Mg2LaPt in Cmcm was studied in r²SCAN, where its volume equals 23.5 Å³/atom.